rev-vdW-DF2 predicts that PdPtSe₂S₂ (Pc) has a lowest zone-centre optic mode frequency (negative when imaginary) of 12.64 cm⁻¹.